DFT results

[r²SCAN] cubic CoFeNbSi (F-43m, cubic) (remark: without LO-TO splitting): highest zone-center phonon frequency = 298 cm-1
[PBEsol] tetragonal Sn2NiBaGe (I4mm, tetragonal): bulk modulus = 69 GPa
[HSE06] CoNiZn2 (P4/mmm): density of states within about 0.2 eV of the Fermi level = 0.254 states/eV per atom, spin polarisation near the Fermi level = -17.29 %, elastic constant C11 = 80.06 GPa, elastic constant C12 = 33.37 GPa, elastic constant C13 = 144.1 GPa, elastic constant C33 = 144.6 GPa
[PBEsol] trigonal Rh9TiTa2 (P-3m1, trigonal): bulk modulus = 283 GPa
[r²SCAN] tetragonal SnCs2F3Br (I4mm, tetragonal) (remark: doubtful): lowest optical phonon at the zone centre (negative if imaginary) = -85.16 cm⁻¹
[Stillinger-Weber (force field)] rhombohedral Zn3Cd2SSe4 (R3m, rhombohedral): elastic constant C44 = 27.67 GPa, Poisson's ratio (Hill average) = 0.283, longitudinal speed of sound in a polycrystal = 4.503 km/s, transverse speed of sound in a polycrystal = 2.476 km/s, elastic Debye temperature = 284.4 K
[r²SCAN] ZrNiCuAl (P-3m1): resistivity from phonons at 300 K (in the basal plane) = 23.55 μΩ cm, resistivity from phonons at 300 K (along c) = 55.78 μΩ cm, electron-phonon coupling constant λ = 0.288, electrons' mean free path at 300 K = 6.151 nm
[r2SCAN+D3(BJ)-ATM] Mg2CdZnSe2S2 (Amm2): mean electronic relative permittivity = 4.884, long-wavelength refractive index (mean over directions) = 2.210
[PET-MAD-S 1.6 (machine-learned potential)] hexagonal ZrScN (P-6m2, hexagonal), -1.5% equibiaxial strain in (11-20): lowest optical phonon at the zone centre (negative if imaginary) = 71.65 cm⁻¹
[LDA] trigonal GaIn2As2Sb (P3m1, trigonal), +1.6% uniaxial deformation along [0001], cell otherwise fixed: calculated band gap = 0.0 eV
[r²SCAN] monoclinic HfCd2O4 (C2/m, monoclinic), +0.75% equibiaxial strain in (001): lowest optical phonon at the zone centre (negative if imaginary) = 55.60 cm⁻¹
[LDA] trigonal Al2Pt2LaIn (P-3m1, trigonal): formation energy = -0.8 eV/atom
[AM05] HgZn4Te5 (R3m) (remark: doubtful: it includes the strain energy of another functional's geometry): formation energy = -0.4 eV/atom
[r2SCAN+D4] sphalerite (ZnS): static dielectric constant = 8; vs lab value: static permittivity = 8.2 (cubic, single crystal, free (constant stress))
[PBEsol] tetragonal Zn2RuLa3 (P4/mmm, tetragonal), -2.4% equibiaxial strain in (001): lowest optical phonon at the zone centre (negative if imaginary) = 44.30 cm⁻¹
[r²SCAN] Cd4HgZnSe6 (P3m1): mean electron effective mass = 0.07 m_e